First-principles data

AgAuGeMgS4 in I-4 was studied in PBEsol+D3(BJ), where its hole effective mass (harmonic mean over directions) equals 0.437 m_e.